First-principles data

formula & system & theory & remark & result \\
\hline
fluorinated (-111) facet of m-HfO$_{2}$ (θ_F = 18.3 nm⁻²) & C atom (bonded to H and 2 C; one of 4 alike) of intact adsorbed benzotriazole, coverage 0.76 per nm² & HSE06 ΔSCF on r2SCAN+rVV10 geometries & not checked against measurements; the surface is metastable, as it has a lower form; a bond of the surface opens & core-level C 1s binding-energy shift (relative to C bonded to H and 2 C in gaseous benzotriazole, a mean over 4 such atoms) 1.10 eV \\
hydroxylated (-111) face of monoclinic-phase ZrO$_{2}$ bearing 4.5 bridging OH groups per square nanometer & C atom (bonded to 3 H and C; one of 2 alike) of intact adsorbed acetone, coverage 0.75 per nm² & HSE06 ΔSCF on r2SCAN+rVV10 geometries & not checked against measurements; a bond of the surface opens & ΔBE(C 1s) relative to the C bonded to 3 H and C in gaseous (CH3)2CO -1.55 eV \\